rev-vdW-DF2 gives CCO adsorbed on Ir(111) a shortest C-Ir distance (adsorbate C, surface Ir) of 2.06 Å, a C–C bond distance in the adsorbate of 1.34 Å and a C–O bond length in the adsorbate of 1.16 Å.